IrSn (P-3m1, No. 164), substitutional Ni on the Sn site, 1 of 18 replaced
functional: DFT-HSE06
density of states within about 0.4 eV of the Fermi level: 0.337 states/eV per atom

MoNiCu2 (P4mm, No. 99)
functional: r²SCAN+rVV10
volume: 12.1 Å³/atom

Pd3Ag2Sn (Cmmm, No. 65)
functional: PET-OMat-S (machine-learned potential)
lowest optical phonon at the zone centre (negative if imaginary): 82.00 cm⁻¹

InGaZnO4 (R3m, No. 160), substitutional H on the Ga site, 1 of 4 replaced
functional: vdW-DF2
remark: doubtful: it includes the strain energy of another functional's geometry
substitution energy: 5.27 eV